{"compound": "InGaAl5P7", "space_group": "R3m", "system": "neutral P-on-Al antisite (site 3 of 5), 42-atom cell, from the pure elements", "method": "SevenNet-0 (machine-learned potential)", "formation energy [eV]": 1.9}
{"compound": "monoclinic AgAuO4Sr2", "space_group": "C2/m, monoclinic", "system": "neutral O_i, 24-site supercell, all Δμ = 0 relative to the elemental phases", "method": "HSE06", "remark": "doubtful: it includes the strain energy of another functional's geometry", "formation energy [eV]": 1.9}
{"compound": "orthorhombic YZnZr", "space_group": "Cmcm, orthorhombic", "system": "neutral Zr_i, 36-site supercell, all Δμ = 0 relative to the elemental phases", "method": "HSE06", "remark": "doubtful: it includes the strain energy of another functional's geometry", "formation energy [eV]": 3.3}
{"compound": "orthorhombic Fe5NiPt2", "space_group": "Pbam, orthorhombic", "system": "neutral V_Fe (site 3 of 3), 32-site supercell, all Δμ = 0 relative to the elemental phases", "method": "r²SCAN", "formation energy [eV]": 1.6}
{"compound": "tetragonal PdPt6V", "space_group": "P4/mmm, tetragonal", "system": "neutral Vac_Pt (next to 2 Pd, 8 Pt and 2 V), 32-site supercell, all Δμ = 0 relative to the elemental phases", "method": "r2SCAN+rVV10", "remark": "doubtful: it includes the strain energy of another functional's geometry", "formation energy [eV]": 1.7}
{"compound": "Ge15Si", "space_group": "P1", "system": "neutral Ge vacancy (site 8 of 15), 32-atom cell, Ge-rich", "method": "r²SCAN", "remark": "doubtful", "formation energy [eV]": 2.6}
{"compound": "SnCl2", "space_group": "C2/m", "system": "neutral Cl vacancy (site 2 of 3), 27-atom cell, Cl-rich", "method": "SOGGA", "remark": "doubtful: it includes the strain energy of another functional's geometry", "formation energy [eV]": 2.8}
{"compound": "hexagonal Co3Ni", "space_group": "P63/mmc, hexagonal", "system": "neutral V_Co, Co-rich case, periodic cell with 24 atoms", "method": "vdW-DF2", "remark": "doubtful: it includes the strain energy of another functional's geometry", "formation energy [eV]": 0.9}
{"compound": "Pd5SnSe", "space_group": "P4/mmm", "system": "neutral Pd vacancy (11-fold site), 28-atom cell, from the pure elements", "method": "r2SCAN+rVV10", "formation energy [eV]": 0.5}
{"compound": "orthorhombic AuBaS3Sc", "space_group": "Cmcm, orthorhombic", "system": "neutral V_S (3-fold site), 36-site supercell, all Δμ = 0 relative to the elemental phases", "method": "GGA-PBEsol", "formation energy [eV]": 1.8}
{"compound": "SbSe4Ti", "system": "neutral V_Se (next to 2 Sb and 1 Ti) in a sheet, 36-site supercell, all Δμ = 0 relative to the elemental phases", "method": "HSE06", "remark": "doubtful: it includes the strain energy of another functional's geometry", "formation energy [eV]": 0.2}
{"compound": "rhombohedral CrS3Sc", "space_group": "R-3, rhombohedral", "system": "neutral Sc_Cr, 30-site supercell, all Δμ = 0 relative to the elemental phases", "method": "MACE-MPA-0 (machine-learned potential)", "formation energy [eV]": -2.9}
{"compound": "tetragonal As4Pd3Sr2Ti", "space_group": "P-4m2, tetragonal", "system": "neutral Sr_Ti, 40-site supercell, all Δμ = 0 relative to the elemental phases", "method": "GGA-PBEsol", "formation energy [eV]": 0.4}
{"compound": "Pd3Cu13", "space_group": "Amm2", "system": "neutral Cu-on-Pd antisite (next to 11 Cu and 1 Pd), 32-atom cell, Pd-rich", "method": "r2SCAN+rVV10", "formation energy [eV]": 0.5}
{"compound": "rhombohedral AlBa2O6Ru", "space_group": "R-3m, rhombohedral", "system": "neutral V_Ba (site 1 of 2), 40-site supercell, all Δμ = 0 relative to the elemental phases", "method": "r2SCAN+D3(BJ)", "remark": "not the ground state; doubtful: it includes the strain energy of another functional's geometry", "formation energy [eV]": 9.2}
{"compound": "tetragonal GaLaNPd", "space_group": "P4/nmm, tetragonal", "system": "neutral V_N, 32-site supercell, all Δμ = 0 relative to the elemental phases", "method": "SCAN+rVV10", "remark": "doubtful: it includes the strain energy of another functional's geometry", "formation energy [eV]": 2.7}